HSE12s gives a neutral yttrium antisite on the palladium site (YPd) in hexagonal AlPd₂Y in P6₃/mmc (32-atom cell) a density of states within about 0.4 eV of the Fermi level of 0.473 states/eV per atom.

hybrid DFT (HSE06) gives Mo substituting for Ta in TaPt9Cu2 in P4/mmm (1 in 4) a density of states within about 0.4 eV of the Fermi level of 0.641 states/eV per atom.

r²SCAN-L predicts that a neutral platinum monovacancy (VPt) (site 1 of 5) in tetragonal Pt₁₂TaSc₃ in P4/mmm (32-atom cell) has a density of states within about 0.4 eV of the Fermi level of 0.460 states/eV per atom.

BEEF-vdW gives a neutral oxygen monovacancy (VO) (site 1 of 4) in monoclinic CuPdP₂O₇ in C2 (33-atom cell) (remark: not the ground state) a density of states within about 0.4 eV of the Fermi level of 0.512 states/eV per atom, a spin polarisation near the Fermi level of -8.24 %, a net spin moment of the cell of 2.991 μB and a largest spin moment on one atom of 0.647 μB.

DFT (r2SCAN) gives VRhSb in F-43m a density of states within about 0.4 eV of the Fermi level of 0.710 states/eV per atom, a spin polarisation near the Fermi level of 92.81 % and a largest spin moment on one atom of 1.266 μB.

hybrid DFT (HSE06) gives a neutral titanium monovacancy (VTi) (site 6 of 7) in monoclinic MoTi₇CN₃ in Cm (36-atom cell) a density of states within about 0.4 eV of the Fermi level of 0.372 states/eV per atom.

EV93 predicts that tetragonal GaRh₂CaGe in I4mm has a density of states within about 0.4 eV of the Fermi level of 0.408 states/eV per atom.

OFR2 predicts that rhombohedral Al₃PtRu₄Ti₂ in R3m has a density of states within about 0.4 eV of the Fermi level of 0.366 states/eV per atom.